[detailed balance with unit sticking on RPBE//rev-vdW-DF2] CH2CCH2 adsorbed on Si-terminated NiSi2(111) (remark: the same calculation in rev-vdW-DF2 missed its lab check on binding energies): log10(kd/s⁻¹) for desorption at 200 °C = 6.5, log10(kd/s⁻¹) for desorption at 300 °C = 8.6, log10(kd/s⁻¹) for desorption at 400 °C = 10.0
[PBEsol] hexagonal Ru (#194), exchange of a solute Ni atom with a neighboring Ru vacancy, migration path of 2.64 Å, initial-to-final site vector (0.33, 0.67, 0.5) in crystal coordinates (remark: not checked against measurements; not relaxed in its magnetic state): activation barrier for the jump = 1.77 eV
[r2SCAN+rVV10] CO adsorbed on bare Pt(111), coverage 0.94 per nm², intact: surface preparation energy (distortion to the adsorption geometry) = 0.15 eV, adsorbate deformation energy = 0.16 eV, interaction energy of the deformed adsorbate and surface = -2.42 eV, ΔEc,nl on adsorption (nonlocal dispersion term) = -0.17 eV, ΔE_ZPE on adsorption = 0.06 eV, highest adsorbate harmonic frequency = 1793 cm^-1
[transition-state theory on ωB97M-V//r2SCAN+rVV10] a-SiO2 with a surface OH coverage of 4.1 per nm², reaction O-H* + HfCp(NMe2)3 → O-Hf(C5H5)(NMe2)2* + HNMe2 (HfCp(NMe2)3 = (cyclopentadienyl)tris(dimethylamido)hafnium) at a full inhibitor layer of bis(dimethylamino)dimethylsilane (bound by SiMe2(NMe2)2 + H* → SiC4H12N* + C2H7N; 2.1 per nm²), less one molecule per cell,, cell footprint 1.45 nm², gas pressure set to 10 Pa (remark: not checked against measurements; one patch of a glass that a learned potential made; the reference layer relaxed to a lower form; the slab has a lower form; with estimated vibrations): kB T² d ln k/dT for the reaction from the adsorbed state at 250 °C = 0.11 eV, log10[k(250 °C)/s⁻¹] for the adsorbed precursor state reacting = 11.2, log10(k_−1/s⁻¹) for the reverse step at 250 °C = 3.0, log10 of the reaction probability per surface collision at 250 °C = -0.1
[CCSD(T)//ωB97X-D3(BJ)] reaction TiCl(NH3)(g) + e⁻ → Ti(NH3)⁺(g) + Cl(g) + 2e⁻ (remark: not checked against measurements; a ground state's spin is unsure): thermochemical threshold at 0 K = 10.14 eV
[transition-state theory on optB88-vdW//r2SCAN+rVV10] bare Mo(110), tricarbonyl(trimethylenemethane)ruthenium adsorbed on a full inhibitor layer of butanal (bound by butanal → C4H7O* + ½ H2; 5.9 per nm²), less one molecule per cell,, 1.54 nm² cell, gas at 10 Pa (remark: not checked against measurements; with estimated vibrations): log10 of the equilibrium fractional coverage of the molecular (non-dissociated) precursor state at 250 °C, ignoring its reactions = -9.8
[r2SCAN+rVV10] free-standing (111) slab of polar orthorhombic (Pca21) HfO2 with 2 cation layers, polar axis: c, adsorbed H2O: 4 per face, cell area: 45 Å² (remark: not checked against measurements; includes the effect of the field from its faces' net charge): excess stress per surface in the direction of the 7.11 Å cell edge (positive values tensile) = -0.57 N/m, excess in-plane normal force per unit width per face perpendicular to the 7.11 Å cell edge (positive in tension) = 0.11 N/m, per-face excess shear stress magnitude along the 7.11 Å cell vector = 0.34 N/m
[harmonic transition-state theory on rev-vdW-DF2] dissociation AlH2(Me-amd)* → AlH2* + Me-amd* on the Rh(111) surface, Me-amd: N,N'-dimethylacetamidinate (remark: this method missed its lab check on barriers): log10 of the reaction probability per gas-surface collision at 300 °C = 0.0
[rev-vdW-DF2] adlayer of Cp on Si-terminated IrSi(011) (axes b < a < c), cell cross-section 1.57 nm^2: work function at a coverage of 0.6 per nm² = 4.70 eV, mean Bader charge per adsorbate at 0.6 per nm² = -1.14 e, work function at a coverage of 1.3 per nm² = 4.55 eV, mean Bader charge per adsorbate at 1.3 per nm² = -1.17 e, work function at a coverage of 1.9 per nm² = 4.43 eV, mean Bader charge per adsorbate at 1.9 per nm² = -1.19 e
[HSE06 on r2SCAN geometries] an extra Bi atom in organosilicate glass (SiCOH) with CH2 as a quarter of its bridges, charge +3, Fermi level at mid-gap, mean over cells' lowest sites (remark: not checked against measurements; the glass is a bond-switching model): formation energy with μ_Bi set to the energy of an isolated Bi atom = 6.15 eV
[RPBE on r2SCAN geometries] Pt atom inserted into amorphous Ta36Si14N50, atom relaxed after insertion at the largest voids, unweighted mean over sites (remark: the same calculation in r2SCAN missed its lab check; a learned potential made the glass; the glass settled further at some sites; single hops understate the barrier to diffusion): energy barrier of the most facile single hop = 1.03 eV, solution energy at the saddle point of the lowest-barrier hop, relative to bulk Pt = 1.38 eV
[rev-vdW-DF2] dissociation of adsorbed CH2C into CHC* and H* on Si-terminated Mo5Si3(110) (remark: this method missed its lab check; the barrier may be too low, as DFT didn't follow the whole path): activation barrier relative to the adsorbed reactant = 1.09 eV
[ωB97X-D3(BJ)] gaseous InBr3(NHMe2)⁻, doublet, anion of: tribromo(dimethylamine)indium: Hirshfeld partial charge on indium = 0.25 e, lowest Br Hirshfeld atomic charge = -0.43 e, Hirshfeld charge of the most positive bromine atom = -0.41 e, Hirshfeld charge on the dimethylamine ligand = 0.03 e, spin population (Hirshfeld) of the indium atom = 0.54, lowest Hirshfeld spin population on a single Br atom = 0.12
[PBEsol on r2SCAN+rVV10 geometries] 180° domain wall on the (11-20) plane in wurtzite Ga0.750Sc0.250N, armchair inversion domain wall, one random 240-site supercell (remark: not checked against measurements): wall energy = 270 mJ/m², mean barrier for sideways motion of the flat domain wall by one step = 198 mJ/m²
[DD-PBE0 on r2SCAN geometries] antimony interstitial in hydrogenated SiCN glass, 39 at.% hydrogen, net charge 0, mean of per-cell minimum-energy sites (remark: not checked against measurements; the glass is a bond-switching model; the glass settled further in some cells): formation energy with μ_Sb set to the energy of an isolated Sb atom = -1.02 eV
[r2SCAN+rVV10] a-TiO2 with a surface OH coverage of 4.1 per nm², reaction O-H* + MoCl5 → O-MoCl4* + HCl at a full inhibitor layer of bis(dimethylamino)dimethylsilane (bound by SiMe2(NMe2)2 + H* → SiC4H12N* + C2H7N; 2.0 per nm²), simulation cell cross-section 1.46 nm² (remark: not checked against measurements; one patch of a glass that a learned potential made): ETS − E(separated reactants) = -0.30 eV, ΔETS, inhibited minus uninhibited surface, each at its best site = 0.68 eV, E(adsorbed products) − E(separated reactants) = -0.90 eV, reaction energy from the separated reactants to the separated products = -0.58 eV
[HSE06 on r2SCAN geometries] low-density amorphous structure of InGaZnO4 at 5.24 grams per cubic centimetre, O atom (bonded to 1 In, 2 Ga and 1 Zn at 1.93 to 2.27 Å), undefected host, quenched structure no. 3 (remark: such values missed their lab check; a learned potential made the glass): ¹⁷O C_Q = 0.98 MHz
[ωB97M-V//ωB97X-D3(BJ)] gas-phase dissociation Sn(OH)(Me-amd)⁺ → Sn(Me-amd)⁺ + OH, Me-amd: N,N'-dimethylacetamidinato (remark: not checked against measurements): dissociation energy D_0 = 2.12 eV
[PW6B95-D3(BJ)//ωB97X-D3(BJ)] gas-phase ligand-exchange reaction SiHCl3 + SiH3N(CH3)2 → SiHCl2N(CH3)2 + SiH3Cl (remark: not checked against measurements; part of the path wasn't followed, so the barrier may be higher): enthalpy barrier at 298 K with respect to the free reactants on the singlet potential energy surface = 43.4 kJ mol⁻¹
[one-shot HSE06 on r2SCAN+rVV10 orbitals and geometries] unsupported (210) nanosheet of 5 cation layers taken from cubic rock-salt MgO (Fm-3m), bare surfaces (remark: not checked against measurements): specific surface energy (mean of both faces) = 1.85 J/m^2, energy relative to the bulk rock salt (Fm-3m) phase = 903.9 meV per cation
[PBE0-D3(BJ)/SMD//B3LYP-D4] Si-N bond breaking by acid hydrolysis (H3O⁺ in water, Si3N4 cluster model Si(NHSiH3)2(NH2)-NH2), with 3 extra explicit water molecules and 1 M etchant, via an associative route (remark: this method missed its lab check): Gibbs free energy of the reactant complex relative to the separated reactants at 25 °C = -23.8 kJ mol⁻¹, ΔG for forming the first intermediate, an adduct, from the separate reactants at 25 °C = -14.5 kJ mol⁻¹, Gibbs free energy of the second intermediate (adduct) relative to the separated reactants at 25 °C = -9.7 kJ mol⁻¹, free energy of the third transition state (2 hydrogen transfers) relative to the isolated reactants at 25 °C = -9.8 kJ mol⁻¹, Gibbs free energy of the third intermediate (adduct) relative to the separated reactants at 25 °C = -56.5 kJ mol⁻¹, Gibbs free energy of the fourth transition state (Si-N bond cleavage) relative to the separated reactants at 25 °C = -40.8 kJ mol⁻¹
[PBE0-D3(BJ)] the gas-phase reaction SiMe3(nPr) → SiHMe3 + propene (remark: not checked against measurements): Δ‡H at 298 K (one step) = 350.0 kJ mol⁻¹, activation entropy ΔS‡ at T = 298 K and p = 1 bar for a single step = -2 J/(mol K)
[r2SCAN-D4//PBE0-D3(BJ)] gas-phase reaction AlMe2(tBu) → AlMe2 + tBu (remark: not checked against measurements): bond dissociation enthalpy at 298 K = 254.2 kJ mol⁻¹
[r2SCAN] Σ17 (530)[001] symmetric tilt grain boundary in CsCl-type RhAl (remark: not checked against measurements): γGB = 1.626 J/m^2, interface excess volume per area = 0.46 Å
[transition-state theory on rev-vdW-DF2//r2SCAN+rVV10] bare Cu(111), (cyclopentadienyl)tris(dimethylamido)hafnium adsorbed on a full inhibitor layer of diethyl sulfide (bound by Et2S → C4H9S* + ½ H2; 2.7 per nm²), less one molecule per cell,, 1.48 nm² cell (remark: not checked against measurements; with estimated vibrations): Arrhenius desorption activation energy of the intact molecule at 250 °C = 0.69 eV, log10 of the rate coefficient for molecular desorption in s⁻¹ at 150 °C = 10.9, log10 of the rate coefficient for molecular desorption in s⁻¹ at 250 °C = 12.5
[r2SCAN+rVV10] pristine (-111) facet of m-ZrO2, C atom (in C3H9Si; bonded to 3 H and Si; one of 3 alike) of reacted SiMe3Cl (split into C3H9Si (on O) and Cl (on Zr)), surface coverage 0.75 nm⁻² (remark: other products may be lower): C-H bond distance = 1.09 Å, C-Si bond distance = 1.87 Å, z − z(top heavy atom of the adsorbate-free surface) = 2.3 Å
[HSE06 on r2SCAN geometries] amorphous In-Ga-Zn oxide (In:Ga:Zn = 1:1:2), In atom (neighbours O at 2.04, 2.13, 2.15, 2.19 and 2.23 Å; H at 2.19 Å; nearest metal In at 3.06 Å; 2.19 Å from the defect) at interstitial H (charge 0; as H on metal; nearest metals Zn at 1.7 Å, In at 2.2 Å, Zn at 2.4 Å, Zn at 2.6 Å and Zn at 3.2 Å) (remark: a learned potential made the glass; the structure isn't a minimum in HSE06; this method's Ga and In couplings were 30 to 70% too small in two measured radicals; the isotropic part lacks core polarization; this form is never the stable one in HSE06): A_iso(¹¹⁵In) = -183 MHz, principal value of A(¹¹⁵In) with the smallest magnitude = -167 MHz, principal value of A(¹¹⁵In) with the second-largest magnitude = -190 MHz, principal value of A(¹¹⁵In) with the largest magnitude = -192 MHz
[r2SCAN] monoclinic ZrO2 (P21/c) alloyed with In and Ta at 12.5% and 12.5% of the metal sites, respectively, fully relaxed, single Zr24In4Ta4O64 SQS (remark: not checked against measurements): shortest cell edge in the pseudocubic setting = 5.139 Å, bpc (apc ≤ bpc ≤ cpc) = 5.203 Å, longest pseudocubic lattice parameter = 5.327 Å
[r2SCAN+rVV10] free-standing (011) slab of polar orthorhombic (Pca21) Hf0.5Zr0.5O2 with 6 cation layers, polarization along c, alternating Hf and Zr planes, 1×2 supercell, 1 O²⁻ moved from the negative to the positive surface per 75 Å² cell (remark: not checked against measurements): average metal–oxygen bond distance for O bonded to 2 cations at the negatively poled surface = 2.03 Å, mean Bader charge on O atoms coordinated to 2 cations on the negatively poled surface = -1.30 e, average metal–oxygen bond distance for O bonded to 3 cations at the negatively poled surface = 2.13 Å, mean Bader charge on O atoms coordinated to 3 cations on the negatively poled surface = -1.32 e
[r2SCAN] bixbyite In2O3 (#206), iron incorporated on the indium sublattice (FeIn), at the 8a Wyckoff position with 6 O nearest neighbours, average distance 2.18 Å (remark: this charge state isn't settled): nearest-neighbour Fe–O distance, charge state +2 = 1.91 Å, off-centre displacement of the Fe atom at charge +2 = 0.00 Å, nearest-neighbour Fe–O distance, charge state +1 = 1.89 Å, off-centre displacement of the Fe atom at charge +1 = 0.00 Å, nearest-neighbour Fe–O distance, charge state 0 = 2.07 Å, off-centre displacement of the Fe atom at charge 0 = 0.00 Å
[r2SCAN+rVV10] monoclinic P21/c Hf0.5Zr0.5O2 with 12.5% cation-site La doping and 3.12% of O sites vacant for charge compensation, coherent with the (001) plane of the polar phase at -2% biaxial strain, in its own most stable orientation, one SQS supercell (Hf14Zr14La4O62) (remark: not checked against measurements): mean static k value at fixed strain = 20.0, zero-frequency out-of-plane permittivity, strain-clamped, with the long axis along the film normal and an in-plane twofold axis = 17.6, direction-averaged optical permittivity = 4.68, lowest principal low-frequency permittivity at constant strain, electronic plus ionic = 17.5, intermediate principal value of the clamped static dielectric tensor = 19.8, largest principal static dielectric constant at fixed strain = 22.5
[rev-vdW-DF2] Si(100)-(2×1), with one H on each dimer atom, band of the scissor of CH2 bonded to two C (mixed with the antisymmetric deformation of CH3 bonded to C; one mode per cell) at the reacting site after the step Si-H* + Si(nPr)Cl3 → Si-Si(nPr)Cl2* + HCl, 1.2 nm² cell (remark: the product may have lower forms): harmonic frequency ω = 1427 cm^-1